Computed values

Sr2AgPdNi7Au (P-6m2) by MACE-MPA-0 (machine-learned potential) → cell volume per atom 16.6 A^3/atom
TaNb4Ge3 (C2/c, No. 15), neutral Ta on the Nb site (Ta_{Nb}), 32-atom supercell, elemental reference states by PBEsol → E_form 0.23 eV
VMo2 (C2/m, No. 12), (001) slab, 4.4 Å slab by LDA → calculated VBM–CBM gap 0.00 eV
FePt2Ni (I-4m2, No. 119), (100) slab, 5.6 Å slab by r2SCAN+rVV10 → D(E) averaged from about 0.2 eV below to about 0.2 eV above EF 0.976 states/eV per atom, largest on-site spin moment 3.464 μB
Ru6Pt4CuNiAl4 (I4/mmm, No. 139) by PBEsol → D(E) averaged from about 0.4 eV below to about 0.4 eV above EF 0.887 states/eV per atom, ΔH_mix relative to Ru3Pt2NiAl2 (P4/mmm) and Ru3Pt2CuAl2 (P4/mmm) -0.342 meV/atom
Ti2PdSi2 (C2/m, No. 12), neutral Si on the Pd site (Si_{Pd}), 30-atom host supercell by PBEsol → D(E) averaged from about 0.4 eV below to about 0.4 eV above EF 0.586 states/eV per atom
In3Ga5Te4Se4 (Pm, No. 6) by r2SCAN+D3(BJ) → a-axis length 6.969 Å, length of lattice vector b 4.014 Å, unit cell dimension c 16.93 Å
W2S3Te (P2/m, No. 10), 2D sheet, 2 ML by r2SCAN+D3(BJ) → electron affinity (EA) 4.47 eV